Computed values

1. β-SiC, substitutional Sr on the Si site: HSE06 nearest-neighbour Sr–C distance, charge state -1 2.27 Å, Sr off-site displacement, q = -1 0.22 Å, nearest-neighbour Sr–C distance, charge state -2 2.30 Å, Sr off-site displacement, q = -2 0.02 Å
2. C (space group #227), substitutional Sr dopant: DD-RSH-CAM (remark: this charge state isn't settled) nearest-neighbour Sr–C distance, charge state +2 2.03 Å, Sr off-site displacement, q = +2 0.08 Å, nearest-neighbour Sr–C distance, charge state +1 2.00 Å, Sr off-site displacement, q = +1 0.12 Å, nearest-neighbour Sr–C distance, charge state 0 1.96 Å, Sr off-site displacement, q = 0 0.25 Å